isolated slab with 6 metal-atom layers built from bulk ferroelectric Pca21 HfO₂ in the (001) orientation, polar axis c, 1×2 cell, with 2 × (OH⁻ added on the positive face and H⁺ added on the negative face), doped with 1 Ce for Hf per 52 Å² cell, dopants in the outermost cation layer at the polarization's negative face | one-shot HSE06 on r2SCAN+rVV10 orbitals and geometries (remark: the same calculation in r2SCAN+rVV10 missed its lab check; includes a lasting rearrangement of the host with the dopants in the middle) | segregation energy from the film's middle (negative if favorable): -0.863 eV per Ce